First-principles data

A C atom (bonded to H, 2 C and Ru; one of 3 alike) of intact adsorbed (2,4-dimethylpentadienyl)(ethylcyclopentadienyl)ruthenium on clean (110) surface of RuAl (adsorbed at a surface density of 1.00 × 10¹⁴ per cm²) was studied in RPBE ΔSCF on r2SCAN+rVV10 geometries (remark: not checked against measurements; partly dissociated, with a bond stretched by over 18%), where its core-level C 1s binding-energy shift (relative to C bonded to H, 2 C and Ru in gaseous Ru(EtCp)(dmpd), 1.43, 1.43 and 2.20 Å from its heavy neighbours, after adding the adsorbate-free surface's work function) equals -1.21 eV.